Computed values

| Compound | Symmetry | Case | Functional | Remark | Result |
|---|---|---|---|---|---|
| CsNiIrCl6 | P312 | - | PBEsol | doubtful | reciprocal of the direction-averaged inverse hole effective mass 3.231 m_e |
| Mg2Hg4SeTe5 | Cm | - | r2SCAN | - | reciprocal of the direction-averaged inverse hole effective mass 0.106 m_e |
| Cs2H2Te | C2/c | +2% biaxial strain in the (010) plane | r2SCAN | doubtful | reciprocal of the direction-averaged inverse hole effective mass 2.078 m_e |
| SiO2 | P6_322 | - | SCAN | doubtful | reciprocal of the direction-averaged inverse hole effective mass 1.658 m_e |
| Hf2SnSrO6 | P4/mmm | - | MS2 | doubtful | reciprocal of the direction-averaged inverse hole effective mass 1.336 m_e |
| ZnPtTaLi | F-43m | - | LDA | - | reciprocal of the direction-averaged inverse hole effective mass 0.279 m_e; Hill shear modulus 81.87 GPa; VRH Young's modulus 214.1 GPa; elastic constant C11 235.7 GPa; elastic constant C12 160.5 GPa |
| InKBr3 | R3 | on the lattice of KInCl3 | r2SCAN | - | reciprocal of the direction-averaged inverse hole effective mass 0.896 m_e |
| CdZn4S2Se3 | R3m | +1.2% biaxial strain in the (0001) plane | r2SCAN | - | reciprocal of the direction-averaged inverse hole effective mass 0.322 m_e; strain energy 2.388 meV per atom; avg. in-plane stress (+ = tension) 1.498 GPa |
| Sc3LaO6 | R-3 | - | PBEsol | doubtful | reciprocal of the direction-averaged inverse hole effective mass 2.095 m_e |
| scheelite-type YVO4 | I41/a | -1.2% biaxial strain in the (100) plane | OFR2 | doubtful | reciprocal of the direction-averaged inverse hole effective mass 2.153 m_e |
| ordered Ge0.5Sn0.25Si0.25O2 | Pmmm | -2% uniaxial strain along [001] | r2SCAN | - | reciprocal of the direction-averaged inverse hole effective mass 1.409 m_e; strain energy 6.533 meV per atom; uniaxial normal stress (compression negative) -10.41 GPa |
| C28H22O2S4 | P2_1/c | at 2 GPa | LDA | - | reciprocal of the direction-averaged inverse hole effective mass 1.320 m_e |
| MgAg2SiTe4 | I-42m | - | r2SCAN | - | reciprocal of the direction-averaged inverse hole effective mass 0.281 m_e |
| WIn2O6 | I-42m | - | LDA | - | reciprocal of the direction-averaged inverse hole effective mass 1.512 m_e; Hill shear modulus 47.12 GPa; VRH Young's modulus 128.8 GPa; elastic constant C11 193.8 GPa; elastic constant C12 155.3 GPa |
| AgCsBr2 | P4/nmm | - | WC | - | reciprocal of the direction-averaged inverse hole effective mass 0.941 m_e |
| Ga4In3P6As | R3m | - | LDA | - | reciprocal of the direction-averaged inverse hole effective mass 0.147 m_e |
| ilmenite-type MgGeO3 | R-3 | -1% uniaxial strain along [1-100] | optPBE-vdW | doubtful | reciprocal of the direction-averaged inverse hole effective mass 1.793 m_e |
| C5H6N2O4 | P-1 | at 3 GPa | PBEsol+D3(BJ) | doubtful | reciprocal of the direction-averaged inverse hole effective mass 9.144 m_e |
| PbTlI3 | Cmcm | +3.6% biaxial strain in the (001) plane | LAK | - | reciprocal of the direction-averaged inverse hole effective mass 0.828 m_e |
| SnZrSr2O6 | Pmm2 | - | HSE06 | doubtful | reciprocal of the direction-averaged inverse hole effective mass 1.143 m_e |
| ZrGeO4 | I4_1/a | -1% biaxial strain in the (001) plane | r2SCAN | doubtful | reciprocal of the direction-averaged inverse hole effective mass 1.502 m_e |
| hexagonal WO3 | P6/mmm | +2% biaxial strain in the (11-20) plane | r2SCAN | doubtful | reciprocal of the direction-averaged inverse hole effective mass 1.912 m_e |
| ordered W0.75Mo0.25S2 | Imm2 | at 4 GPa | LDA | - | reciprocal of the direction-averaged inverse hole effective mass 0.530 m_e |
| CdGeTeO6 | P-31c | - | r2SCAN | doubtful | reciprocal of the direction-averaged inverse hole effective mass 1.243 m_e |